{"formula": "TaW", "sg": "Cmme", "case": "(010) surface, 11.5 Å film", "xc": "DFT-LDA", "remark": "doubtful: it includes the strain energy of another functional's geometry", "E_surf [J/m2]": 3.13}
{"formula": "NaLaS2", "sg": "I41/amd", "case": "(110) surface, 8.1 Å film", "xc": "DFT-LDA", "remark": "doubtful: it includes the strain energy of another functional's geometry", "E_surf [J/m2]": 0.89}
{"formula": "monoclinic ordered Ga0.5Al0.5P0.75As0.25", "sg": "Cm", "case": "(010) surface, 5.9 Å film", "xc": "PET-OMat-S (machine-learned potential)", "E_surf [J/m2]": 0.81}
{"formula": "tetragonal NbW2", "sg": "I4/mmm", "case": "(001) surface, 4.8 Å film", "xc": "DFT (PBEsol)", "remark": "doubtful: it includes the strain energy of another functional's geometry", "E_surf [J/m2]": 4.45}
{"formula": "LiCaAlF6", "sg": "P312", "case": "(11-20) surface, 10.0 Å film", "xc": "DFT (PBEsol)", "E_surf [J/m2]": 0.74}
{"formula": "CoNi2Si6", "sg": "P-3m1", "case": "(10-10) surface, 6.6 Å film", "xc": "PET-OMat-S (machine-learned potential)", "E_surf [J/m2]": 1.49}
{"formula": "tetragonal Hf2TaC3", "sg": "I4/mmm", "case": "(001) surface, 13.7 Å film", "xc": "DFT (PBE)", "E_surf [J/m2]": 1.66}
{"formula": "monoclinic Na2ZnSnO4", "sg": "C2/m", "case": "(010) surface, 7.9 Å film", "xc": "DFT (PBEsol)", "E_surf [J/m2]": 1.33}
{"formula": "PdAu", "sg": "R-3m", "case": "(11-20) surface, 5.7 Å film", "xc": "PET-MAD-S 1.6 (machine-learned potential)", "E_surf [J/m2]": 1.45}
{"formula": "rhombohedral ordered Al0.75In0.25As0.25Sb0.75", "sg": "R3m", "case": "(11-20) surface, 8.7 Å film", "xc": "DFT (PBEsol)", "E_surf [J/m2]": 0.84}
{"formula": "monoclinic NiAl2", "sg": "P2_1/m", "case": "(010) surface, 7.0 Å film", "xc": "DFT (PBE)", "E_surf [J/m2]": 1.11}
{"formula": "rutile tin dioxide", "case": "(001) surface, 8.0 Å film", "xc": "PBEsol+D3", "remark": "doubtful: it includes the strain energy of another functional's geometry", "E_surf [J/m2]": 2.38}
{"formula": "face-centered cubic platinum", "case": "(001) surface, 7.9 Å film", "xc": "r2SCAN+SOC", "E_surf [J/m2]": 2.08, "observed": "Pt (Fm-3m): mean surface energy 2.28 J/m² (solid at melting point)"}
{"formula": "tetragonal bismuth oxysulfide (Bi2O2S)", "sg": "I4/mmm", "case": "(101) surface, 7.4 Å film", "xc": "PET-OMat-S (machine-learned potential)", "E_surf [J/m2]": 0.31}
{"formula": "TaC", "sg": "P63/mmc", "case": "(11-20) surface, 5.6 Å film", "xc": "PET-MAD-S 1.6 (machine-learned potential)", "E_surf [J/m2]": 2.70, "observed": "TaC (phase not stated): mean surface energy 1.29 J/m² (1373 K)"}
{"formula": "rhombohedral CuAl", "sg": "R-3m", "case": "(11-20) surface, 5.5 Å film", "xc": "EAM (force field)", "E_surf [J/m2]": 1.43}
{"formula": "CdSnP2", "sg": "P3m1", "case": "(11-20) surface, 4.1 Å film", "xc": "WC", "remark": "doubtful: it includes the strain energy of another functional's geometry", "E_surf [J/m2]": 0.45}
{"formula": "rhombohedral ordered Hf0.5Zr0.5Se2", "sg": "R-3m", "case": "(11-20) surface, 9.9 Å film", "xc": "rev-vdW-DF2", "remark": "doubtful: it includes the strain energy of another functional's geometry", "E_surf [J/m2]": -0.01}
{"formula": "orthorhombic WRuO4", "sg": "Cmmm", "case": "(100) surface, 10.1 Å film", "xc": "DFT (PBE)", "remark": "doubtful: it includes the strain energy of another functional's geometry", "E_surf [J/m2]": 1.52}
{"formula": "epsilon-tantalum nitride", "sg": "P-62m", "case": "(10-10) surface, 16.5 Å film", "xc": "RPBE", "remark": "doubtful: it includes the strain energy of another functional's geometry", "E_surf [J/m2]": 2.49}
{"formula": "tetragonal YPtZn", "sg": "I4mm", "case": "(110) surface, 9.9 Å film", "xc": "revPBE", "remark": "doubtful: it includes the strain energy of another functional's geometry", "E_surf [J/m2]": 0.89}
{"formula": "cubic magnesium fluoride (MgF2)", "sg": "Pa-3", "case": "(001) surface, 4.9 Å film", "xc": "DFT (PBE)", "remark": "doubtful: it includes the strain energy of another functional's geometry", "E_surf [J/m2]": 0.68}
{"formula": "orthorhombic ordered Sc0.5Ga0.5N", "sg": "Pmc2_1", "case": "(010) surface, 11.8 Å film", "xc": "PET-MAD-S 1.6 (machine-learned potential)", "E_surf [J/m2]": 1.85}
{"formula": "orthorhombic ordered W0.5Mo0.5", "sg": "Imma", "case": "(010) surface, 4.4 Å film", "xc": "DFT (PBEsol)", "E_surf [J/m2]": 3.21}